Simulation summary

r2SCAN+rVV10 run on W2O2Cl3F (Cm) finished: volumetric mass density = 5.98 g/cm³, cohesive energy (E_coh) = 5.14 eV/atom, total DOS at the Fermi energy = 0.263 per eV per atom
r2SCAN run on cubic PdCd4 (Im-3m, cubic) finished: volumetric mass density = 7.69 g/cm³, cohesive energy (E_coh) = 1.86 eV/atom, total DOS at the Fermi energy = 0.26 per eV per atom
r2SCAN+rVV10 run on monoclinic PdPtP4 (P21/c, monoclinic) finished: volumetric mass density = 7.05 g/cm³, ΔE vs. competing phases = 65 meV per atom, cohesive energy (E_coh) = 4.71 eV/atom
r2SCAN+rVV10 run on monoclinic Sr4Ge4SeS7 (P21, monoclinic) finished: volumetric mass density = 4.10 g/cm³, ΔE vs. competing phases = 29 meV per atom, cohesive energy (E_coh) = 4.42 eV/atom
r2SCAN run on Na2SrZnSb2 (Pmc21) finished: volumetric mass density = 4.38 g/cm³, ΔE vs. competing phases = -9 meV per atom, cohesive energy (E_coh) = 2.49 eV/atom
r2SCAN run on rhombohedral LuAgBe3S5 (R3m, rhombohedral) finished: volumetric mass density = 4.48 g/cm³, cohesive energy (E_coh) = 4.60 eV/atom
r2SCAN run on cubic CoNi3N (Pm-3m, cubic) finished: volumetric mass density = 8.09 g/cm³, ΔE vs. competing phases = 95 meV per atom, cohesive energy (E_coh) = 4.61 eV/atom, total DOS at the Fermi energy = 0.97 per eV per atom
r2SCAN run on PtBiSb (P213) finished: volumetric mass density = 11.94 g/cm³, ΔE vs. competing phases = 12 meV per atom, cohesive energy (E_coh) = 3.89 eV/atom, total DOS at the Fermi energy = 0.18 per eV per atom
r2SCAN run on Rh3BiH (Pm-3m) finished: volumetric mass density = 13.05 g/cm³, ΔE vs. competing phases = -2 meV per atom, cohesive energy (E_coh) = 4.27 eV/atom, total DOS at the Fermi energy = 0.61 per eV per atom
r2SCAN run on tetragonal PrN2 (I4/mmm, tetragonal) finished: volumetric mass density = 6.70 g/cm³, ΔE vs. competing phases = 193 meV per atom, total DOS at the Fermi energy = 0.55 per eV per atom
r2SCAN run on tetragonal CaMgPb2 (P4/mmm, tetragonal) finished: volumetric mass density = 7.25 g/cm³, ΔE vs. competing phases = 55 meV per atom, cohesive energy (E_coh) = 2.75 eV/atom, total DOS at the Fermi energy = 0.39 per eV per atom
r2SCAN+rVV10 run on orthorhombic BaSr2PbSe4 (Pmmm, orthorhombic) finished: volumetric mass density = 5.50 g/cm³, ΔE vs. competing phases = 21 meV per atom, cohesive energy (E_coh) = 4.44 eV/atom
r2SCAN run on hexagonal Ti2AlO (P63/mmc, hexagonal) finished: volumetric mass density = 4.50 g/cm³, ΔE vs. competing phases = 64 meV per atom, cohesive energy (E_coh) = 5.55 eV/atom, total DOS at the Fermi energy = 0.60 per eV per atom
r2SCAN run on La2AgSBr5 (Cm) finished: volumetric mass density = 4.92 g/cm³, cohesive energy (E_coh) = 4.17 eV/atom
r2SCAN run on CaZrSe2 (R-3m) finished: volumetric mass density = 5.32 g/cm³, ΔE vs. competing phases = 222 meV per atom, cohesive energy (E_coh) = 4.92 eV/atom, total DOS at the Fermi energy = 0.55 per eV per atom
vdW-DF3-opt2 run on ZrTe3 (P21/m) finished: volumetric mass density = 6.81 g/cm³, ΔE vs. competing phases = -30 meV per atom, total DOS at the Fermi energy = 0.32 per eV per atom [measured: density = 6.97 g/cm³]
r2SCAN run on rhombohedral Sr4Cu3Zn (R3m, rhombohedral) finished: volumetric mass density = 3.93 g/cm³, cohesive energy (E_coh) = 2.65 eV/atom
r2SCAN+rVV10 run on RbCu3S2 (P-3m1) finished: volumetric mass density = 3.94 g/cm³, ΔE vs. competing phases = 19 meV per atom, cohesive energy (E_coh) = 3.80 eV/atom
r2SCAN run on orthorhombic Tm3Ga2Ge3 (Cmcm, orthorhombic) finished: volumetric mass density = 9.02 g/cm³, ΔE vs. competing phases = -11 meV per atom, total DOS at the Fermi energy = 0.24 per eV per atom
r2SCAN run on KNa5Te2F2 (P4/mmm) finished: volumetric mass density = 3.38 g/cm³, ΔE vs. competing phases = 38 meV per atom, cohesive energy (E_coh) = 3.10 eV/atom
PBE run on orthorhombic Ca2Pd2Cd (Immm, orthorhombic) finished: volumetric mass density = 5.80 g/cm³, ΔE vs. competing phases = -34 meV per atom, cohesive energy (E_coh) = 3.06 eV/atom, total DOS at the Fermi energy = 0.43 per eV per atom
r2SCAN run on LaThP2 (R-3m) finished: volumetric mass density = 6.79 g/cm³, ΔE vs. competing phases = -4 meV per atom, cohesive energy (E_coh) = 5.97 eV/atom, total DOS at the Fermi energy = 0.38 per eV per atom
r2SCAN run on Li4BaCaPt4 (P4/mmm) finished: volumetric mass density = 8.44 g/cm³, ΔE vs. competing phases = 39 meV per atom, cohesive energy (E_coh) = 4.00 eV/atom, total DOS at the Fermi energy = 0.28 per eV per atom
r2SCAN run on La2YbTh2 (R-3m) finished: volumetric mass density = 8.75 g/cm³, ΔE vs. competing phases = 25 meV per atom, cohesive energy (E_coh) = 4.34 eV/atom, total DOS at the Fermi energy = 1.05 per eV per atom
r2SCAN+rVV10 run on trigonal Cs2PtC2 (P-3m1, trigonal) finished: volumetric mass density = 5.66 g/cm³, ΔE vs. competing phases = -52 meV per atom, cohesive energy (E_coh) = 4.78 eV/atom
r2SCAN run on orthorhombic RbCdAs3O6 (Pbcm, orthorhombic) finished: volumetric mass density = 4.01 g/cm³, ΔE vs. competing phases = 40 meV per atom, cohesive energy (E_coh) = 3.89 eV/atom
r2SCAN run on cubic MgNi2As (Fm-3m, cubic) finished: volumetric mass density = 7.08 g/cm³, ΔE vs. competing phases = 226 meV per atom, cohesive energy (E_coh) = 3.64 eV/atom, total DOS at the Fermi energy = 0.50 per eV per atom
r2SCAN run on CaPd (Cmcm) finished: volumetric mass density = 5.24 g/cm³, ΔE vs. competing phases = -10 meV per atom, cohesive energy (E_coh) = 3.76 eV/atom, total DOS at the Fermi energy = 0.30 per eV per atom
r2SCAN run on monoclinic CsLa(SeO4)2 (P21/c, monoclinic) finished: volumetric mass density = 4.52 g/cm³, ΔE vs. competing phases = -37 meV per atom, cohesive energy (E_coh) = 4.43 eV/atom
r2SCAN run on trigonal Na3BaCaN (P3m1, trigonal) finished: volumetric mass density = 2.16 g/cm³, ΔE vs. competing phases = 43 meV per atom, cohesive energy (E_coh) = 2.36 eV/atom, total DOS at the Fermi energy = 0.43 per eV per atom
r2SCAN run on tetragonal Mg7Mo5Rh8 (P4/mmm, tetragonal) finished: volumetric mass density = 8.15 g/cm³, ΔE vs. competing phases = 58 meV per atom, cohesive energy (E_coh) = 4.51 eV/atom, total DOS at the Fermi energy = 0.53 per eV per atom
r2SCAN+rVV10 run on orthorhombic K2SiAs2 (Ibam, orthorhombic) finished: volumetric mass density = 2.94 g/cm³, ΔE vs. competing phases = -87 meV per atom, cohesive energy (E_coh) = 3.14 eV/atom